1. asymmetric 54-degree grain boundary with boundary planes (-10 -3 -1) and (9 4 -3) in theta-phase CuAl2: RPBE (remark: not checked against measurements) grain boundary energy 0.49 J/m2
2. Σ33 (714)[11-2] symmetric tilt grain boundary in fcc Cu: DFT (r2SCAN) (remark: this method missed its lab check) grain boundary energy 0.901 J/m2, excess volume per area, ΔV/A 0.29 Å
3. Σ19 (32-50) twin boundary in WC-type MoP: RPBE (remark: not checked against measurements) grain boundary energy 1.092 J/m2
4. the Σ3 (33-2)/(-1 -1 14)[1-10] asymmetric tilt grain boundary in bcc W: DFT (r2SCAN) (remark: this method missed its lab check) grain boundary energy 1.680 J/m2, GB excess volume per unit area 0.18 Å
5. the asymmetric 70° grain boundary (10 -6 -4 1)/(8 -6 -2 -9) in hcp Ru: DFT (r2SCAN) (remark: not checked against measurements) grain boundary energy 2.21 J/m2
6. bcc Nb symmetric tilt GB (Σ = 33, boundary plane (118), rotation axis [1-10]): DFT (PBEsol) (remark: the same calculation in r2SCAN missed its lab check) grain boundary energy 1.052 J/m2
7. Σ27 (552)[1-10] symmetric tilt grain boundary in fcc Al: DFT (PBEsol) (remark: the same calculation in r2SCAN missed its lab check) grain boundary energy 0.553 J/m2
8. Σ29 (730)[001] symmetric tilt grain boundary in bcc Ta: RPBE (remark: the same calculation in r2SCAN missed its lab check) grain boundary energy 1.500 J/m2
9. Σ3 (112)[1-10] symmetric tilt grain boundary in fluorite CoSi2: DFT (PBEsol) (remark: not checked against measurements; may include another fault beside the boundary; a lower structure may exist) grain boundary energy 0.655 J/m2
10. fcc Rh [111]-tilt asymmetric GB (0 1 -1)/(-4 5 -1) (49.1°): DFT (r2SCAN) (remark: not checked against measurements) grain boundary energy 1.53 J/m2
11. the Σ75 (7-51)[11-2] symmetric tilt grain boundary in rock-salt MgO: hybrid DFT (HSE06) (remark: not checked against measurements) grain boundary energy 2.214 J/m2
12. (21-32) twin grain boundary in AlB2-structure TiB2: DFT (PBEsol) (remark: not checked against measurements) grain boundary energy 3.645 J/m2
13. asymmetric 101° grain boundary (-1 -2 0)/(0 2 1) in C49 ZrSi2: RPBE (remark: not checked against measurements) grain boundary energy 0.82 J/m2
14. Σ73 (981)[-111] symmetric tilt grain boundary in fcc Ir: RPBE (remark: the same calculation in r2SCAN missed its lab check; a lower structure may exist) grain boundary energy 1.401 J/m2
15. the (21-32) twin boundary in hcp Hf: RPBE (remark: the same calculation in r2SCAN missed its lab check; may depend on the cell's size; the boundary is a wide layer) grain boundary energy 0.907 J/m2
16. (101) twin boundary in the monoclinic phase of HfO2: hybrid DFT (HSE06) (remark: not checked against measurements) grain boundary energy 0.604 J/m2